First-principles data

Co4InSe8 (space group F-43m), neutral Se vacancy (4-fold site), 26-atom cell by r2SCAN → mean outward NN displacement Δr around the defect -0.164 Å, displacement d_max of the most displaced host atom 0.922 Å
Sc5TeSe5 (space group P-1), Cl substituting for Se (site 3 of 3), 1 in 15 by HSE12s → average DOS within approximately ±0.4 eV of the Fermi level 0.379 states/eV per atom
PdIn (space group Pm-3m), Sn substituting for Pd, 1 in 16 by r2SCAN → average DOS within approximately ±0.4 eV of the Fermi level 0.314 states/eV per atom
CoGa2Ir (space group P4/mmm) by PET-OMat-S (machine-learned potential) → lowest zone-center optical phonon frequency (negative if imaginary) 99.76 cm⁻¹
InNTi2 (space group P6_3/mmc), tin-for-titanium substitution, sublattice concentration 1/16 by HSE06 → substitution energy E_sub 4.66 eV
BrOSc, neutral oxygen vacancy in a sheet, vs. pure elements, 24 atoms/cell by BLYP (remark: doubtful: it includes the strain energy of another functional's geometry) → formation enthalpy 6.41 eV
Hf3TiIn (space group Cmcm), (001) surface, 6.5 Å film by HSE06 (remark: doubtful: it includes the strain energy of another functional's geometry) → surface energy per unit area 1.77 J/m²
BaCa3Pd (space group Pm-3m), nickel-for-palladium substitution, sublattice concentration 1/8 by AM05 (remark: doubtful: it includes the strain energy of another functional's geometry) → substitution energy E_sub 1.68 eV
HfSnPtS6 (space group P312), sheet, 4 layers by optB88-vdW (remark: doubtful: the cell may not be fully relaxed) → VBM depth below vacuum 6.48 eV
GaMo4S4Te4 (space group I-4m2), chlorine-for-sulfur substitution, sublattice concentration 1/8 by r2SCAN (remark: doubtful: the cells may differ in a second way, such as a distortion that only some of them made, so their differences needn't come from the stated change) → average DOS within approximately ±0.4 eV of the Fermi level 0.303 states/eV per atom
BiLi2NaO4 (space group Fmmm) by r2SCAN → a-axis lattice constant 6.274 Å, b-axis lattice constant 6.272 Å, cell length c 8.729 Å, ρ 5.991 g/cm^3, mean NN distance 2.119 Å, average bond length from Li to its 6 closest atoms 2.211 Å
GaRh6Sc5 (001) (space group Immm), 13.3 Å thick film by GAM → WF 3.77 eV
ordered ReSe0.5Te1.5 (space group P-1), neutral oxygen in an interstitial position, vs. pure elements, 36 atoms/cell by r2SCAN+rVV10 → formation enthalpy -0.56 eV
AlCuPt2 (space group P4/mmm), antimony-for-copper substitution, sublattice concentration 1/8 by OFR2 → average DOS within approximately ±0.4 eV of the Fermi level 0.284 states/eV per atom
TiMoReS6, sheet by TASK → average DOS within approximately ±0.4 eV of the Fermi level 0.154 states/eV per atom
Bi2Mg2Sr (space group P-1), sodium-for-strontium substitution, sublattice concentration 1/5 by r2SCAN → substitution energy E_sub 1.56 eV